DFT results

HSE06 on r2SCAN+rVV10 geometries predicts that a vacuum-separated ZrO₂ (100) slab containing 6 cation layers and constructed from the monoclinic structure (space group P21/c) (at +1.5% biaxial strain, bare) (remark: not checked against measurements; the k-mesh can miss a band edge) has an energy from the valence band maximum to the vacuum level (average of both surfaces) of 8.27 eV, an electron affinity referenced to the mean vacuum level of the two surfaces of 3.34 eV and a computed band gap Eg (counting any surface states) of 4.92 eV. one-shot HSE06 on r2SCAN+rVV10 orbitals and geometries predicts that a free-standing (010) slab of polar orthorhombic (Pca21) Hf₀.₅Zr₀.₅O₂ with 6 cation layers (polar axis c, Hf and Zr in alternate planes, in-plane lattice relaxed, with areas as cut, bare) (remark: not checked against measurements; the k-mesh can miss a band edge) has an energy from the valence band maximum to the vacuum level (average of both surfaces) of 8.20 eV, an electron affinity referenced to the mean vacuum level of the two surfaces of 2.87 eV and a computed band gap Eg (counting any surface states) of 5.33 eV. one-shot HSE06 on r2SCAN+rVV10 orbitals and geometries gives a free-standing (100) slab of polar orthorhombic (Pca21) HfO₂ with 6 cation layers (polar axis c, with 2 HCl taken up on each face per 25 Å² cell) (remark: not checked against measurements; sensitive to the arrangement of H; the k-mesh can miss a band edge) an energy from the valence band maximum to the vacuum level (average of both surfaces) of 8.58 eV, an electron affinity referenced to the mean vacuum level of the two surfaces of 3.33 eV and a computed band gap Eg (counting any surface states) of 5.25 eV. one-shot HSE06 on r2SCAN+rVV10 orbitals and geometries predicts that a free-standing (101) film of 6 cation layers cut from tetragonal (P42/nmc) HfO2 (indexed on a 3.6 × 3.6 × 5.2 Å cell, bare, doped with 1 La for Hf and 1 interstitial H per 45 Å² cell, dopants in the middle layers) (remark: not checked against measurements; the doped film is only metastable; the k-mesh can miss a band edge) has a higher of the two faces' vacuum levels minus the valence band edge energy of 7.89 eV, an ionization potential (IP) at the face with the lower vacuum level of 7.68 eV, an E_vac − E_CBM at the surface with the higher vacuum level of 2.13 eV, an electron affinity (EA) on the lower-vacuum-level side of 1.91 eV and a computed band gap Eg (counting any surface states) of 5.76 eV. one-shot HSE06 on r2SCAN+rVV10 orbitals and geometries predicts that a free-standing (100) film of 8 cation layers cut from brookite (Pbca) TiO2 (indexed on a 9.2 × 5.4 × 5.1 Å cell, bare) (remark: not checked against measurements; the k-mesh can miss a band edge) has an energy from the valence band maximum to the vacuum level (average of both surfaces) of 8.75 eV.